First-principles data

Within r²SCAN+SOC, the (111) surface of Ca8Rh [Fm-3m] (19.1 Å film) is found to have a work function of 2.86 eV.

Within r²SCAN+rVV10, a (1 1 1) slab of Ni6In2N [Fm-3m, cubic] (4.3 Å thick) is found to have a work function of 4.88 eV.

Within LDA, a (1 0 0) slab of CaRh2Ge2 [I4/mmm, tetragonal] (6.2 Å thick) is found to have a work function of 4.45 eV.

The (10-11) surface of Au4InGa2 [R-3m] (3.6 Å film) was studied in HISS, where its work function equals 4.48 eV.

Within r²SCAN, a (11-20) slab of La4N2O [R-3m, rhombohedral] (9.1 Å thick) is found to have a work function of 2.58 eV.

Within PBEsol+SOC, a (1 0 0) slab of Co4Ni [C2/m, monoclinic] (10.6 Å thick) is found to have a work function of 4.63 eV.

A (1 0 0) slab of Ta2VRu5 [Pbam, orthorhombic] (8.0 Å thick) was studied in r²SCAN, where its work function equals 4.15 eV.

A (0001) slab of Pd3In [P6_3/mmc, hexagonal] (6.8 Å thick) was studied in rev-vdW-DF2, where its work function equals 5.07 eV.

The (110) surface of La3ScZn4 [P4/mmm] (9.8 Å film) was studied in HSE03, where its work function equals 3.03 eV.

Within GGA-PBEsol, a (1 0 0) slab of WRh2Cu [I4/mmm, tetragonal] (3.9 Å thick) is found to have a work function of 5.09 eV.

Within GGA-PBEsol, a (0 0 1) slab of Y3Pt2Ga4 [C2/m, monoclinic] (15.4 Å thick) is found to have a work function of 4.00 eV.

Within GGA-PBEsol, a (1 0 0) slab of K2AgVSe4 [Fddd, orthorhombic] (7.3 Å thick) is found to have a work function of 4.05 eV.